Crystal & Symmetry & Case & Method & Remark & Result \\
\hline
K2PtTe2 & Immm & (010) surface, ending in Te over K2Pt & r2SCAN+rVV10 & - & position of filled surface states above the valence band edge 0.63 eV; azimuthally averaged tensile surface stress -0.2 N/m \\
ilmenite-type MgSnO3 & R-3 & (10-14) surface, ending in half a plane of O over 2 O and MgSn & r²SCAN & - & position of filled surface states above the valence band edge 0.96 eV; azimuthally averaged tensile surface stress 1.8 N/m \\
MgN₅O₂P₃Sr & P2₁/c & (001) facet, terminated by P over 2 N & r²SCAN & - & position of filled surface states above the valence band edge 0.28 eV; empty surface state depth below EC 1.49 eV; azimuthally averaged tensile surface stress 0.9 N/m \\
KOH·4H2O & P21/c & (11-1) surface, ending in half a plane of O2H2 over 2 H & r2SCAN+rVV10 & - & position of filled surface states above the valence band edge 0.67 eV; azimuthally averaged tensile surface stress 0.5 N/m \\
FO₄PW & C2/c & (11-1) facet, terminated by O over P & r2SCAN+U & - & position of filled surface states above the valence band edge 0.86 eV; azimuthally averaged tensile surface stress 0.3 N/m \\
C₆Cs₂N₉Na & P6₃/m & (11-20) facet, terminated by N over a half-occupied layer of C₄N₄, a half-occupied layer of C₄N₄, N and N & r²SCAN & - & position of filled surface states above the valence band edge 0.68 eV; azimuthally averaged tensile surface stress -0.1 N/m \\
strontium metaborate & Pbcn & (102) facet, terminated by a half-occupied layer of O over a half-occupied layer of B₂O₂, a half-occupied layer of SrO₂, a half-occupied layer of B₂O₂, a half-occupied layer of O and Sr & r²SCAN & - & position of filled surface states above the valence band edge 1.33 eV; empty surface state depth below EC 0.51 eV; azimuthally averaged tensile surface stress 0.1 N/m \\
Ca₄Hf₄O₁₁ & Pm & (010) facet, terminated by a half-occupied layer of Ca₂O over 2 O & r²SCAN & - & position of filled surface states above the valence band edge 0.22 eV; empty surface state depth below EC 0.44 eV; azimuthally averaged tensile surface stress 1.1 N/m \\
Ho₂S₄Zn & Pnma & (100) facet, terminated by Ho over 2 S & r²SCAN & 4f levels left out & position of filled surface states above the valence band edge 0.34 eV; azimuthally averaged tensile surface stress -2.6 N/m \\
BaPd2Se4 & P21/m & (010) surface, ending in half a plane of PdSe2 over BaPdSe2 & r2SCAN+rVV10 & - & position of filled surface states above the valence band edge 0.24 eV; azimuthally averaged tensile surface stress 0.0 N/m \\
Al₄O₁₅Sc₂Sr₆ & C2 & (201) facet, terminated by a half-occupied layer of SrO over SrAlO & r²SCAN & - & position of filled surface states above the valence band edge 0.77 eV; empty surface state depth below EC 0.98 eV; azimuthally averaged tensile surface stress -0.3 N/m \\
MgAlO(PO4) & P21/c & (100) surface, ending in Mg over O & r²SCAN & - & position of filled surface states above the valence band edge 0.56 eV; empty surface state depth below EC 0.10 eV; azimuthally averaged tensile surface stress 1.1 N/m \\
Ba₆F₂₆Mg₇ & Immm & (123) facet, terminated by a half-occupied layer of F over F, 2 F, F, a half-occupied layer of F and MgF₅ & r²SCAN & - & position of filled surface states above the valence band edge 0.56 eV; empty surface state depth below EC 0.85 eV; azimuthally averaged tensile surface stress 0.3 N/m \\
matteuccite (NaHSO₄·H₂O) & - & (010) facet, terminated by HO over H & r²SCAN & - & position of filled surface states above the valence band edge 0.38 eV; azimuthally averaged tensile surface stress 0.4 N/m \\
Hf₂MgO₅ & Cmcm & (100) facet, terminated by Hf2MgO5 over Hf2MgO5 & r²SCAN & - & position of filled surface states above the valence band edge 0.51 eV; empty surface state depth below EC 0.49 eV; azimuthally averaged tensile surface stress 1.4 N/m \\
α-trizinc diphosphate & - & (001) facet, terminated by ZnO over O & r²SCAN & - & position of filled surface states above the valence band edge 0.47 eV; azimuthally averaged tensile surface stress -1.0 N/m \\